| crystal | system | theory | remark | log10 γ (reaction probability per gas-phase collision with the surface, no blocking by the layer, 300 °C) |
|---|---|---|---|---|
| reaction Rh(C2H4)2(acac)* → Rh(C2H4)(acac)* + C2H4* on Rh(111) precovered with 10.2 O per nm² | 1.57 nm² cell, acac: acetylacetonate | harmonic transition-state theory on r²SCAN+rVV10//rev-vdW-DF2 | the same calculation in rev-vdW-DF2 missed its lab check on clean surfaces' barriers; the energy of spin polarization is rev-vdW-DF2's; any barrier to entering the layer is left out; the slab's lower magnetic state isn't used; may be too fast, as any rise to the separated fragments isn't counted | 0.0 |
| dissociation of adsorbed H2O2 into adsorbed OOH and H on Ir(111) with 1.9 preadsorbed Cp ligands per nm² | cell cross-section 1.61 nm^2 | harmonic transition-state theory on rev-vdW-DF2 | this method missed its lab check on clean surfaces' barriers; the layer has a lower arrangement that the search missed; any barrier to entering the layer is left out | -0.2 |
| formation of HCO* and OH* from HCOOH* on ruthenium (0001) precovered with CH3 at an areal density of 5.9 × 10¹⁴ cm⁻² | cell cross-section 1.02 nm^2 | harmonic transition-state theory on optB88-vdW//rev-vdW-DF2 | the same calculation in rev-vdW-DF2 missed its lab check on clean surfaces' barriers; any barrier to entering the layer is left out | 0.0 |
| conversion of one adsorbed N2H4 to 2 adsorbed NH2 species on the molybdenum (321) surface precovered by NH at an areal density of 12.6 per nm² | cell cross-section 1.11 nm^2 | harmonic transition-state theory on r²SCAN+rVV10//rev-vdW-DF2 | the same calculation in rev-vdW-DF2 missed its lab check on clean surfaces' barriers; the barrier may be too high, as the path starts above the reactants' lowest state; any barrier to entering the layer is left out | 0.0 |